| Formula | Space group | System | Method | Remark | Result |
|---|---|---|---|---|---|
| C2NO3Y6 | C2/m | pressurized to 2 GPa | GGA-PBEsol | - | volume 14.3 Å³ per atom |
| CaGeRh3Si | P-6m2 | - | r²SCAN | - | density 7.509 g/cm³; mean distance to the nearest neighbour 2.560 Å; lattice constant a 5.617 Å; lattice constant c 3.638 Å; mean distance from the Si site to its 6 nearest neighbours 2.415 Å |
| Pb3Sn | P-4m2 | - | r²SCAN | - | density 7.624 g/cm³; mean distance to the nearest neighbour 2.956 Å; mean distance from Sn to its 4 nearest neighbours 2.943 Å; mean distance from Pb to its 4 nearest neighbours 2.979 Å |
| C2Nb3 | P-3m1 | - | HSE | - | calculated band gap 0.00 eV |
| NiPtSrZn2 | Cmcm | - | HSE | without LO-TO splitting | top optical phonon 208 cm⁻¹ |
| AuGa2V | P4/mmm | - | GGA-PBEsol | - | energy of formation -0.14 eV per atom |
| GaN4ScY2 | R3m | - | B1WC | - | calculated smallest direct gap 2.445 eV |
| GeS2 | P3121 | +1.5% biaxial strain parallel to (0001), zero out-of-plane strain | HSE | - | calculated smallest direct gap 3.034 eV; energy relative to the unstrained cell 2.023 meV/atom; mean in-plane stress, positive in tension 0.883 GPa |